DFT results

| Compound | Space group | Case | Functional | Result |
|---|---|---|---|---|
| magnesium zirconium nitride (MgZr4N5) | I4/m | wavelength: 633, thickness: 10 | r²SCAN | lowest plasma energy ħω_p over all polarisations 4.96 eV; second-highest principal plasma energy divided by the highest 0.68; transparency bandwidth above the lowest plasmon energy 0.66 eV; reflectivity at 633 nm 78 %; localized surface plasmon resonance quality factor −ε1/ε2 at 633 nm 1.91; color coordinate L* 86 |
| La4GeTe3 | Cmmm | - | r2SCAN+rVV10 | lowest plasma energy ħω_p over all polarisations 3.15 eV; second-highest principal plasma energy divided by the highest 0.99; integrated solar absorptance A_sol of an optically flat surface 64 %; visible light transmission (VLT) at 200 nm film thickness 0.00 %; localized surface plasmon resonance quality factor −ε1/ε2 at 555 nm 0.00; reflectivity at 555 nm 27 % |
| niobium vanadium indium carbide (NbVInC) | P-3m1 | wavelength: 633, thickness: 10 | PBEsol | lowest plasma energy ħω_p over all polarisations 2.24 eV; second-highest principal plasma energy divided by the highest 1; reflectivity at 633 nm 49 %; localized surface plasmon resonance quality factor −ε1/ε2 at 633 nm 0.00; color coordinate L* 76; a* (redness/greenness) -2 |
| potassium strontium copper telluride (KSrCu2Te4) | I4mm | - | r2SCAN+rVV10 | lowest plasma energy ħω_p over all polarisations 0.13 eV; second-highest principal plasma energy divided by the highest 1; integrated solar absorptance A_sol of an optically flat surface 49 %; visible light transmission (VLT) at 10 nm film thickness 87 %; localized surface plasmon resonance quality factor −ε1/ε2 at 633 nm 0.00; reflectivity at 633 nm 47 % |
| Zr3SiN | Cmcm | wavelength: 633, thickness: 10 | r²SCAN | lowest plasma energy ħω_p over all polarisations 2.32 eV; second-highest principal plasma energy divided by the highest 0.66; reflectivity at 633 nm 48 %; localized surface plasmon resonance quality factor −ε1/ε2 at 633 nm 0.00; color coordinate L* 74; a* (redness/greenness) 1 |
| yttrium selenide (Y5Se7) | C2/m | - | r2SCAN+rVV10 | lowest plasma energy ħω_p over all polarisations 0.93 eV; second-highest principal plasma energy divided by the highest 0.47; integrated solar absorptance A_sol of an optically flat surface 76 %; visible light transmission (VLT) at 10 nm film thickness 85 %; localized surface plasmon resonance quality factor −ε1/ε2 at 633 nm 0.00; reflectivity at 633 nm 17 % |
| Sc7In3 | Immm | wavelength: 633, thickness: 10 | PBEsol | lowest plasma energy ħω_p over all polarisations 1.80 eV; second-highest principal plasma energy divided by the highest 0.77; reflectivity at 633 nm 50 %; localized surface plasmon resonance quality factor −ε1/ε2 at 633 nm 0.18; color coordinate L* 73; a* (redness/greenness) 3 |
| A15 V3Pt | Pm-3n | wavelength: 633, thickness: 10 | r²SCAN | lowest plasma energy ħω_p over all polarisations 2.36 eV; second-highest principal plasma energy divided by the highest 0.95; reflectivity at 633 nm 69 %; localized surface plasmon resonance quality factor −ε1/ε2 at 633 nm 0.26; color coordinate L* 86; a* (redness/greenness) 0.00 |
| Rb-Au compound Rb3Au4 | Cmcm | wavelength: 1770, thickness: 10 | PBEsol | lowest plasma energy ħω_p over all polarisations 2.04 eV; second-highest principal plasma energy divided by the highest 0.62; reflectivity at 1770 nm 67 %; localized surface plasmon resonance quality factor −ε1/ε2 at 1770 nm 0.47; color coordinate L* 70; a* (redness/greenness) 0.00 |
| LaB2C2 | P4/mbm | wavelength: 633, thickness: 10 | PBEsol | lowest plasma energy ħω_p over all polarisations 3.74 eV; second-highest principal plasma energy divided by the highest 1; transparency bandwidth above the lowest plasmon energy 0.01 eV; reflectivity at 633 nm 29 %; localized surface plasmon resonance quality factor −ε1/ε2 at 633 nm 0.00; color coordinate L* 58 |
| antiperovskite Ho3InN | - | - | r²SCAN | lowest plasma energy ħω_p over all polarisations 3.31 eV; second-highest principal plasma energy divided by the highest 1; integrated solar absorptance A_sol of an optically flat surface 52 %; visible light transmission (VLT) at 10 nm film thickness 19 %; localized surface plasmon resonance quality factor −ε1/ε2 at 633 nm 0.00; reflectivity at 633 nm 56 % |
| scandium titanium nitride (Sc3TiN4) | Cmmm | wavelength: 633, thickness: 10 | PBEsol | lowest plasma energy ħω_p over all polarisations 4.75 eV; second-highest principal plasma energy divided by the highest 0.99; transparency bandwidth above the lowest plasmon energy 0.35 eV; reflectivity at 633 nm 24 %; localized surface plasmon resonance quality factor −ε1/ε2 at 633 nm 0.00; color coordinate L* 59 |